DFT results

transition-state theory on optB88-vdW//r2SCAN+rVV10 run on clean W(110) surface, reaction Mo(NtBu)2(NMe2)2 → Mo(NtBu)(NMe2)2* + NtBu* (Mo(NtBu)2(NMe2)2 = bis(tert-butylimido)bis(dimethylamido)molybdenum) at a full inhibitor layer of aniline (bound by aniline → C6H6N* + ½ H2; 2.7 per nm²), less one molecule per cell,, 10 Pa gas pressure, 1.48 nm² cell (remark: not checked against measurements; from a constrained structure, not a true saddle; with estimated vibrations) finished: base-10 logarithm of the per-site net rate in s⁻¹ at 150 °C, assuming no competing reactions = -19.8, base-10 logarithm of the per-site net rate in s⁻¹ at 250 °C, assuming no competing reactions = -17.3, base-10 logarithm of the per-site net rate in s⁻¹ at 350 °C, assuming no competing reactions = -15.5
transition-state theory on r2SCAN+rVV10 run on clean Ru(0001) surface, reaction [C4H9S]* + HfCp2Me2 → Me* + [C4H9S]Hf(C5H5)2Me (HfCp2Me2 = bis(cyclopentadienyl)dimethylhafnium) at a full inhibitor layer of butanethiol (bound by BuSH → C4H9S* + ½ H2; 5.7 per nm²), less one molecule per cell,, 10 Pa gas pressure, 1.57 nm² cell (remark: not checked against measurements; a higher saddle may lie on the way; from a constrained structure, not a true saddle; with estimated vibrations) finished: log10 of the pre-exponential factor for the reaction from the adsorbed state in s⁻¹ at 250 °C = 10.6, log10 of the first-order rate constant for reaction of the adsorbed species, in s⁻¹, at 250 °C = -15.5
transition-state theory on optB88-vdW//r2SCAN+rVV10 run on amorphous TiO2 with 4.1 OH per nm², carrying the product of O-H* + Ru(chd)(CO)3 → O-Ru(CO)3(chd·H)*, reaction Ru(CO)3(chd·H)* + H2 → RuH(CO)3* + chd·H2, 10 Pa gas pressure, 1.46 nm² cell (remark: not checked against measurements; one patch of a glass that a learned potential made) finished: Arrhenius activation energy of the reaction from the adsorbed state at 250 °C = 1.14 eV, log10 of the first-order rate constant for reaction of the adsorbed species, in s⁻¹, at 250 °C = 1.2, log10 of the reverse rate constant in s⁻¹ at 250 °C = 5.7, E_a for desorption of the gaseous product (Arrhenius, 250 °C) = 0.83 eV, lg(k_des/s⁻¹) for gaseous product desorption, T = 250 °C = 8.8, log10 of the probability of reaction per gas-surface collision at 250 °C = -12.4
transition-state theory on r2SCAN+rVV10 run on bare Co(0001), reaction Ru(EtCp)2 → Ru(EtCp)* + EtCp* (Ru(EtCp)2 = bis(ethylcyclopentadienyl)ruthenium) at a full inhibitor layer of trimethoxy(propyl)silane (bound by Si(nPr)(OMe)3 → SiC6H15O3* + ½ H2; 1.4 per nm²), 1.47 nm² cell, gas at 10 Pa (remark: not checked against measurements; from a constrained structure, not a true saddle; with estimated vibrations) finished: log10 of the first-order rate constant for reaction of the adsorbed species, in s⁻¹, at 250 °C = 4.2
transition-state theory on optB88-vdW//r2SCAN+rVV10 run on clean Ta(110) surface, reaction MoF6 → MoF4* + F* + F* (in which further bonds part too), 10 Pa gas pressure, 1.23 nm² cell (remark: r2SCAN+rVV10 missed its lab check on sticking probabilities; a higher saddle may lie on the way; a lower path may exist; from a constrained structure, not a true saddle; its electronic state is in doubt; other bonds change too; the adsorbed molecule has a nearly broken bond; the path was followed in a higher electronic state; with estimated vibrations) finished: log10 of the first-order rate constant for reaction of the adsorbed species, in s⁻¹, at 250 °C = 10.9
r2SCAN+rVV10 run on bare TiN(100), reaction MoCl5 → MoCl4* + Cl* at a full inhibitor layer of CF3C2H4SH (bound by CF3C2H4SH → C3H4SF3* + ½ H2; 5.6 per nm²), less one molecule per cell,, 1.78 nm² cell (remark: not checked against measurements; a product has no bond to the surface, and might desorb) finished: ΔE_r for forming the adsorbed products from the non-interacting reactants = -1.26 eV
optB88-vdW//r2SCAN+rVV10 run on amorphous MoO3 with an OH density of 4.1 nm⁻², as a model of native Mo oxide, reaction BuPO3H2* → BuPO3H2 at a full inhibitor layer of butylphosphonic acid (bound by BuPO3H2 + OH* → PC4H10O3* + H2O; 3.4 per nm²), 1.46 nm² surface unit cell (remark: r2SCAN+rVV10 missed its lab check on layers' densities and losses; one patch of a glass that a learned potential made) finished: overall reaction energy to the desorbed, non-interacting products = 2.41 eV
transition-state theory on optB88-vdW//r2SCAN+rVV10 run on clean Cu(111) surface, bis(ethylcyclopentadienyl)ruthenium adsorbed on a full inhibitor layer of p-toluidine (bound by toluidine → C7H8N* + ½ H2; 4.0 per nm²), less one molecule per cell,, 1.48 nm² surface unit cell (remark: not checked against measurements; with estimated vibrations) finished: Arrhenius desorption activation energy of the intact molecule at 250 °C = 0.91 eV, log10 of the molecular desorption rate constant in s⁻¹ at 150 °C = 7.4, log10 of the molecular desorption rate constant in s⁻¹ at 250 °C = 9.5, log10 of the molecular desorption rate constant in s⁻¹ at 350 °C = 10.9